Simulation summary

LiRu₂Ta (Fm-3m), lattice fixed to that of LiWRu₂
functional: PBEsol
calculated VBM–CBM gap: 0.00 eV

Hf3Ge3N8 (R3)
functional: PBEsol
calculated VBM–CBM gap: 1.27 eV

MoN₇W₆ (P-6m2)
functional: PBEsol
calculated VBM–CBM gap: 0.00 eV

GeSi₃ (P3m1)
functional: TPSS
calculated VBM–CBM gap: 0.44 eV

cubic O₃W, (001) biaxial strain, ε = -0.5%
functional: PBE0@PBE
calculated VBM–CBM gap: 2.80 eV
experiment: unstrained O3W (phase not stated): band gap 2.7 eV (indirect, approximate)

FO₂Ta (P4₂/mmc), (001) biaxial strain, ε = -3%
functional: PBE
calculated VBM–CBM gap: 2.23 eV
experiment: unstrained FO2Ta (Pm-3m): optical gap 4.1 eV (powder, diffuse reflectance)

AgIO₄ (I-42m), +2.4% biaxial strain parallel to (001), zero out-of-plane strain
functional: HSE06@PBE
calculated VBM–CBM gap: 1.94 eV
experiment: unstrained AgIO4 (I41/a): optical gap 1.69 eV (powder, direct, UV-vis diffuse reflectance)

Ba₂O₆PbZr (P4/mmm)
functional: PBEsol
calculated VBM–CBM gap: 0.51 eV